Within r2SCAN+rVV10, CdNiC$_{2}$O$_{6}$ (space group R$\bar{3}$) (+2% biaxial strain in the (0001) plane) is found to have a largest spin moment on one atom of 1.719 μB, an energy relative to the unstrained cell of 6.065 meV/atom and a mean in-plane stress, positive in tension of 4.837 GPa.
Within r2SCAN+D3(BJ)-ATM, SrInGaSnO$_{6}$ (space group R3) (remark: doubtful) is found to have a hole mass (harmonic mean over directions) of 2.959 m_e.
Within PBEsol, Hf$_{2}$N$_{2}$O (space group I4/mmm) is found to have a static dielectric constant of 12.9.
MgZn$_{3}$Ge$_{4}$As$_{8}$ (space group P1) was studied in PET-OMat-S (machine-learned potential), where its bulk modulus equals 56 GPa.
Within PBEsol, ScRhAu$_{2}$ (space group P4/mmm) (-1.5% uniaxial strain along [110]) is found to have a density of states within about 0.2 eV of the Fermi level of 0.131 states/eV per atom, an energy relative to the unstrained cell of 1.609 meV/atom and a uniaxial stress, positive in tension of -2.674 GPa.
K$_{2}$RbSc$_{3}$Se$_{6}$ (space group Cm) was studied in r2SCAN (remark: without LO-TO splitting), where its highest zone-center phonon equals 282 cm-1.
CsYMgSe$_{3}$ (space group Cmcm) was studied in r2SCAN, where its mean electronic relative permittivity equals 4.492 and its long-wavelength refractive index (mean over directions) equals 2.119.
Zn$_{5}$CdTe$_{6}$ (space group P31m) was studied in HSE06, where its calculated band gap equals 2.09 eV.